First-principles data

A (010)-oriented surface of CsRbHOCl (Cm) (6.5-Å-thick slab) was studied in r2SCAN, where its film thickness (nucleus to nucleus) equals 5.603 angstrom and its minimum interatomic distance equals 0.963 angstrom.
A (100)-oriented surface of In₂Sn₅ (Immm) (6.7-Å-thick slab) was studied in PBEsol (remark: doubtful: the cells may differ in a second way, such as a distortion that only some of them made, so their differences needn't come from the stated change), where its film thickness (nucleus to nucleus) equals 6.550 angstrom.
A (110)-oriented surface of Cs₂CrF₆ (Fm3̄m) (9.4-Å-thick slab) was studied in r2SCAN, where its film thickness (nucleus to nucleus) equals 8.812 angstrom.
A (112̄0)-oriented surface of LaOH (R3̄m) (10.0-Å-thick slab) was studied in HSE06, where its film thickness (nucleus to nucleus) equals 8.144 angstrom and its minimum interatomic distance equals 2.282 angstrom.
Within HSE06, a (100)-oriented surface of BaHAt (P4/nmm) (11.8-Å-thick slab) is found to have a film thickness (nucleus to nucleus) of 9.981 angstrom and a minimum interatomic distance of 2.561 angstrom.
Within HSE06, the (100) surface of Cs3H2F (I4/mmm) (10.8 Å film) is found to have a film thickness (nucleus to nucleus) of 8.806 angstrom and a minimum interatomic distance of 2.916 angstrom.
Within HSE06, a (110)-oriented surface of CsBaIrH₆ (F4̄3m) (11.7-Å-thick slab) is found to have a film thickness (nucleus to nucleus) of 10.93 angstrom and a minimum interatomic distance of 1.660 angstrom.
Within r2SCAN, a (001)-oriented surface of beta-RbSiH₃ (13.2-Å-thick slab) is found to have a film thickness (nucleus to nucleus) of 11.15 angstrom and a minimum interatomic distance of 1.532 angstrom.
A (101̄0)-oriented surface of Ba₂Pt₂Al (R3̄m) (3.8-Å-thick slab) was studied in PBEsol (remark: doubtful: the cells may differ in a second way, such as a distortion that only some of them made, so their differences needn't come from the stated change), where its film thickness (nucleus to nucleus) equals 5.057 angstrom.
Within HSE06, a (010)-oriented surface of RbHS (P2₁/m) (5.0-Å-thick slab) is found to have a film thickness (nucleus to nucleus) of 3.948 angstrom and a minimum interatomic distance of 1.343 angstrom.
Within r2SCAN, the (11-20) surface of CaZnPH (R-3m) (9.9 Å film) is found to have a film thickness (nucleus to nucleus) of 8.209 angstrom and a minimum interatomic distance of 1.651 angstrom.
Within HSE06, a (0001)-oriented surface of hexagonal LaH₃O₃ (9.5-Å-thick slab) is found to have a film thickness (nucleus to nucleus) of 8.976 angstrom and a minimum interatomic distance of 0.959 angstrom.
Within r2SCAN, a (110)-oriented surface of LiPdH (P4/mmm) (3.9-Å-thick slab) is found to have a film thickness (nucleus to nucleus) of 2.499 angstrom and a minimum interatomic distance of 1.961 angstrom.
Within HSE06, a (101)-oriented surface of alpha-NaAlH₄ (9.0-Å-thick slab) is found to have a film thickness (nucleus to nucleus) of 8.097 angstrom and a minimum interatomic distance of 1.618 angstrom.
Within HSE06, a (010)-oriented surface of Rb₂H₂Te (C2/c) (5.9-Å-thick slab) is found to have a film thickness (nucleus to nucleus) of 5.306 angstrom and a minimum interatomic distance of 0.749 angstrom.
A (010)-oriented surface of Cs₂NH₅ (Cm) (8.8-Å-thick slab) was studied in HSE06, where its film thickness (nucleus to nucleus) equals 7.553 angstrom and its minimum interatomic distance equals 1.014 angstrom.
Within HSE06, a (112̄0)-oriented surface of Na₅HCl₄ (R3̄m) (5.8-Å-thick slab) is found to have a film thickness (nucleus to nucleus) of 4.021 angstrom and a minimum interatomic distance of 2.395 angstrom.
A (100)-oriented surface of Ag₂H₂F₅ (Immm) (5.3-Å-thick slab) was studied in r2SCAN, where its film thickness (nucleus to nucleus) equals 3.898 angstrom and its minimum interatomic distance equals 1.022 angstrom.
Within PBEsol, a (100)-oriented surface of KNaSmTaO₅ (P4/nmm) (11.3-Å-thick slab) (remark: doubtful: the cells may differ in a second way, such as a distortion that only some of them made, so their differences needn't come from the stated change) is found to have a film thickness (nucleus to nucleus) of 12.15 angstrom.
Within HSE06, a (100)-oriented surface of K₂PtH₄ (P4₂/mnm) (8.3-Å-thick slab) is found to have a film thickness (nucleus to nucleus) of 7.683 angstrom and a minimum interatomic distance of 1.640 angstrom.
Within HSE06, a (100)-oriented surface of Cd₅OS₄ (I4̄m2) (8.1-Å-thick slab) (remark: doubtful: the cells may differ in a second way, such as a distortion that only some of them made, so their differences needn't come from the stated change) is found to have a film thickness (nucleus to nucleus) of 7.676 angstrom.
Within r2SCAN, a (110)-oriented surface of CsCl-type CsH (Pm3̄m) (13.1-Å-thick slab) is found to have a film thickness (nucleus to nucleus) of 10.79 angstrom and a minimum interatomic distance of 3.192 angstrom.
Within HSE06, a (110)-oriented surface of BeH₂ (I4̄2d) (8.3-Å-thick slab) is found to have a film thickness (nucleus to nucleus) of 7.868 angstrom and a minimum interatomic distance of 1.345 angstrom.
Within HSE06, a (111)-oriented surface of Ba₂MgH₆ (Fm3̄m) (18.4-Å-thick slab) is found to have a film thickness (nucleus to nucleus) of 16.06 angstrom and a minimum interatomic distance of 1.912 angstrom.
Within HSE06, a (010)-oriented surface of YHOS (P2₁/m) (9.7-Å-thick slab) is found to have a film thickness (nucleus to nucleus) of 9.381 angstrom and a minimum interatomic distance of 0.959 angstrom.
The (100) surface of LaScAl2O6 (Imm2) (5.3 Å film) was studied in PBEsol (remark: doubtful: the cells may differ in a second way, such as a distortion that only some of them made, so their differences needn't come from the stated change), where its film thickness (nucleus to nucleus) equals 4.262 angstrom.
A (100)-oriented surface of RbMgAgTe₂ (I4̄m2) (13.4-Å-thick slab) was studied in HSE06 (remark: doubtful: the cells may differ in a second way, such as a distortion that only some of them made, so their differences needn't come from the stated change), where its film thickness (nucleus to nucleus) equals 15.83 angstrom.
A (010)-oriented surface of FrHPo (Amm2) (9.4-Å-thick slab) was studied in r2SCAN, where its film thickness (nucleus to nucleus) equals 6.547 angstrom and its minimum interatomic distance equals 0.753 angstrom.
The (010) surface of Cs2HOCl (P21/m) (9.3 Å film) was studied in HSE06, where its film thickness (nucleus to nucleus) equals 9.179 angstrom and its minimum interatomic distance equals 0.960 angstrom.
Within HSE06, a (010)-oriented surface of K₂HSBr (P2₁/m) (12.0-Å-thick slab) is found to have a film thickness (nucleus to nucleus) of 10.66 angstrom and a minimum interatomic distance of 1.343 angstrom.
Within r2SCAN, a (101̄0)-oriented surface of Li₄BaBi₂ (R3̄m) (4.2-Å-thick slab) (remark: doubtful: the cells may differ in a second way, such as a distortion that only some of them made, so their differences needn't come from the stated change) is found to have a film thickness (nucleus to nucleus) of 4.430 angstrom.
Within PBEsol, a (010)-oriented surface of NdH₂O₂Cl (P2₁/m) (3.8-Å-thick slab) is found to have a film thickness (nucleus to nucleus) of 4.410 angstrom and a minimum interatomic distance of 0.971 angstrom.